First-principles data

When HCl on OH-terminated Si(111), all top-layer Si dangling bonds capped by OH (molecular adsorption, coverage 0.87 nm⁻²) is calculated with RPBE-D3//r²SCAN+rVV10 (remark: not checked against measurements; partly dissociated, with a bond stretched by over 18%; an idealized termination), the adsorption energy (negative if bound) is -0.41 eV.
When HfCl4/α-Al2O3(1-102) (clean surface) (molecular adsorption, coverage 0.82 nm⁻²) is calculated with HSE06-D3//r²SCAN+rVV10 (remark: not checked against measurements), the adsorption energy (negative if bound) is -3.96 eV.
When AlEt3 adsorbed on β-Si3N4(0001) with 6.0 F and 6.0 NH per nm² (molecular adsorption, coverage 0.67 nm⁻²) is calculated with rev-vdW-DF2//r²SCAN+rVV10 (remark: not checked against measurements; counts from the monomer, though the vapour can be largely dimers; at best metastable, as a reacted form is lower in r2SCAN+rVV10), the adsorption energy (negative if bound) is -0.71 eV.
When CH4 on hydroxylated monoclinic HfO2(001) with 7.6 bridging OH per nm² (molecular adsorption, coverage 0.95 nm⁻²) is calculated with ωB97M-V//r²SCAN+rVV10 (remark: not checked against measurements), the adsorption energy (negative if bound) is -0.24 eV.
We ran optB88-vdW//rev-vdW-DF2 on Mo(C6H6)2 on Mo(110) with 4.6 preadsorbed O atoms per nm² (supercell area of 1.75 nm²) (remark: the same calculation in rev-vdW-DF2 missed its lab check on clean surfaces) and found that its adsorption energy (negative if bound) is -1.75 eV and its change in adsorption energy from the clean surface (positive if weaker) is 0.13 eV.
When SiH2(NEt2)2 adsorbed on α-cristobalite SiO2(101) with 4.9 single silanols per nm² (coverage 0.61 per nm², intact) is calculated with HSE06-D3//r²SCAN+rVV10 (remark: the same calculation in r2SCAN+rVV10 missed its lab check), the adsorption energy (negative if bound) is -1.09 eV.
We ran rev-vdW-DF2 on cyclo[CH2CH2CH2CH2CH2] adsorbed on Hf/N-terminated HfN(100) (remark: this method missed its lab check; the program warned about an electronic state) and found that its adsorption energy (negative if bound) is -0.47 eV and its formation energy (against CH4(g) and H2(g)) is 2.98 eV.
When atomic F adsorbed on hydroxylated monoclinic ZrO2(001), with 7.5 bridging OH per nm² (adsorbate density 0.93 nm^-2) is calculated with r²SCAN+rVV10 (remark: not checked against measurements; a bond of the surface opens), the adsorption energy (negative if bound) is -2.68 eV and the adsorption energy (against half a free F2 molecule) is -1.82 eV.